Task: estimate the optB86b-vdW result for dititanium trisulfide (Ti2S3) (No. 166).
Answer: ΔEf -1.50 eV per atom

Task: estimate the PBEsol+DMFT result for CrO2 (Pa-3).
Answer: largest persistent d-electron local moment in the paramagnet 1.985 Bohr magnetons, largest instantaneous d-shell moment m_inst 2.434 Bohr magnetons and effective mass enhancement 5.056